## intermetallic Ba4Pd3 (100) in I-43d, no. 220
r2SCAN results
specific surface energy: 0.48 J/m^2

## triclinic CuV2O6 (101)
r2SCAN+rVV10 results
specific surface energy: 0.86 J/m^2

## BaSrHfZrO6 (110) in F-43m, no. 216
r2SCAN results
specific surface energy: 1.35 J/m^2

## Ba3SnO5 in Amm2, (001) surface
r2SCAN results
specific surface energy: 0.81 J/m^2

## K2Sn2Se5 in C2/c, (11-1) surface
r2SCAN+rVV10 results
specific surface energy: 0.28 J/m^2

## platinum tin selenide (PtSnSe) in P213, no. 198, (210) surface
r2SCAN results
specific surface energy: 1.04 J/m^2

## BeGeN2 in Pna21, (110) surface
r2SCAN results
remark: may be polar
specific surface energy: 2.24 J/m^2

## Ti6ON2 (001) in P42/mnm, no. 136
r2SCAN+rVV10 results
specific surface energy: 2.82 J/m^2

## cesium bismuth mercury telluride (CsBiHgTe3) in Cmcm, no. 63, (131) surface
r2SCAN+rVV10 results
remark: perhaps lowered by a distortion
specific surface energy: 0.33 J/m^2

## NiAs-type TiAs in P63/mmc, (20-21) surface
r2SCAN results
specific surface energy: 1.45 J/m^2

## titanium aluminum antimonide (Ti7Al24Sb) in P4/mmm, no. 123, (111) surface
r2SCAN results
specific surface energy: 1.33 J/m^2

## In2SeS2 (10-10) in P61, no. 169
r2SCAN results
specific surface energy: 0.41 J/m^2

## ullmannite-type IrSbSe in P213, (110) surface
r2SCAN+rVV10 results
specific surface energy: 1.80 J/m^2

## intermetallic Fe8Ni (110) in I4/mmm, no. 139
r2SCAN results
specific surface energy: 2.46 J/m^2

## ZnMnSi2O6 in C2/c, (13-1) surface
r2SCAN results
specific surface energy: 1.03 J/m^2

## calcium palladium phosphide (Ca3PdP2) in Pnma, no. 62, (013) surface
r2SCAN results
specific surface energy: 0.75 J/m^2

## Nb6RuPd in Pm-3, (221) surface
r2SCAN results
specific surface energy: 2.66 J/m^2

## silver mercury indium telluride (AgHg2InTe4) in I-42m, no. 121, (101) surface
r2SCAN results
remark: perhaps lowered by a distortion
specific surface energy: 0.22 J/m^2

## Na3Ga3Te2O12 garnet (110)
r2SCAN results
specific surface energy: 1.48 J/m^2

## Al2Te2Se in Cc, (201) surface
r2SCAN+rVV10 results
specific surface energy: 0.50 J/m^2

## AgIn8(PF6)7F6 (11-1) in P1, no. 1
r2SCAN results
remark: may be polar
specific surface energy: 0.13 J/m^2

## W2Tc3Al in P4/mmm, (001) surface
r2SCAN results
specific surface energy: 2.63 J/m^2

## calcium iron oxide (Ca2Fe7O11) in C2/m, no. 12, (20-5) surface
r2SCAN+U+rVV10 results
specific surface energy: 1.39 J/m^2

## Zr3GeC (010) in Cmcm, no. 63
r2SCAN results
specific surface energy: 1.85 J/m^2